Computed values

substitutional Mg on the Zr site in amorphous Ni50Zr50, averaged over sites
functional: PBEsol on r²SCAN geometries
remark: the same calculation in r2SCAN missed its lab check; a learned potential made the glass; only 2 sites gave a value; sites were chosen for an easy hop of the host's atom
ΔEa vs Zr self-diffusion, vacancy hop (barrier difference − binding): 0.01 eV

substitutional Nb on the Zr site in amorphous Ru50Zr50, averaged over sites
functional: RPBE on r²SCAN geometries
remark: the same calculation in r2SCAN missed its lab check; a learned potential made the glass; only 1 site gave a value; sites were chosen for an easy hop of the host's atom
ΔEa vs Zr self-diffusion, vacancy hop (barrier difference − binding): 0.31 eV